| formula | space group | case | method | remark | result |
|---|---|---|---|---|---|
| ordered Ba0.5Sr0.5Ag2GeSi | No. 38 | +3% biaxial strain in the (001) plane | DFT (r2SCAN) | - | N(E) within ~0.2 eV of EF 0.343 states/eV per atom; mean in-plane normal stress in the tension-positive convention 2.900 GPa |
| Ti4MoCu3 | P4mm | - | DFT (PBEsol) | - | N(E) within ~0.2 eV of EF 0.850 states/eV per atom; arithmetic mean of the Voigt and Reuss shear moduli 52.75 GPa; polycrystalline Young's modulus (Hill) 141.7 GPa; elastic stiffness constant C11 240.1 GPa; elastic stiffness constant C12 85.84 GPa; elastic stiffness constant C13 123.9 GPa |
| HfSe | No. 187 | - | DFT-LDA | - | N(E) within ~0.2 eV of EF 0.075 states/eV per atom |
| YPdCd4 | F-43m | on the lattice of YPdAu4 | hybrid DFT (HSE06) | - | N(E) within ~0.2 eV of EF 0.583 states/eV per atom |
| InSn | No. 123 | -1% uniaxial strain along [100] | DFT-LDA | - | N(E) within ~0.2 eV of EF 0.500 states/eV per atom; Fermi-surface average of vF 11.19 10⁵ m/s |
| YIr3B2 | No. 191 | - | hybrid DFT (HSE06) | - | N(E) within ~0.2 eV of EF 0.217 states/eV per atom |
| Ta2WMoAs4 | Amm2 | on the lattice of Ta2WMoP4 | LAK | - | N(E) within ~0.2 eV of EF 0.336 states/eV per atom |
| Sr2MgAl | No. 99 | - | DFT (PBEsol) | doubtful | N(E) within ~0.2 eV of EF 0.849 states/eV per atom |
| Hf2ZrSe4Te2 | P3m1 | at 3 GPa | hybrid DFT (HSE06) | - | N(E) within ~0.2 eV of EF 0.119 states/eV per atom |
| molybdenum phosphide | No. 63 | - | hybrid DFT (HSE06) | - | N(E) within ~0.2 eV of EF 0.437 states/eV per atom; Fermi-surface average of vF 6.306 10⁵ m/s |
| HfZr3C2N2 | Pmmm | on the lattice of HfTi3C2N2 | optB86b-vdW | - | N(E) within ~0.2 eV of EF 0.228 states/eV per atom |
| NiRhAl2 | R3m | - | r²SCAN+rVV10 | - | N(E) within ~0.2 eV of EF 0.566 states/eV per atom; Fermi-surface average of vF 4.172 10⁵ m/s |
| YPdP | No. 194 | +3% biaxial strain in the (0001) plane, other dimensions held | DFT-LDA | doubtful: the average over energy may be far from the value at the Fermi level itself, and can even change the other way | N(E) within ~0.2 eV of EF 0.362 states/eV per atom |
| Ca2Pt3Si | No. 166 | - | DFT (PBEsol) | - | N(E) within ~0.2 eV of EF 0.469 states/eV per atom; arithmetic mean of the Voigt and Reuss shear moduli 58.74 GPa; polycrystalline Young's modulus (Hill) 154.3 GPa; elastic stiffness constant C11 250.0 GPa; elastic stiffness constant C12 82.06 GPa; elastic stiffness constant C13 85.11 GPa |
| fluorite-type PtSn2 | - | +2.4% biaxial strain in the (110) plane, other dimensions held | WC | - | N(E) within ~0.2 eV of EF 0.385 states/eV per atom; Fermi-surface average of vF 8.623 10⁵ m/s |
| PtZnIn2 | P63/mmc | - | r²SCAN+SOC | - | N(E) within ~0.2 eV of EF 0.442 states/eV per atom |